Computed values

HSE06 predicts that BrCl (P-1) has a computed E_g^dir of 1.88 eV.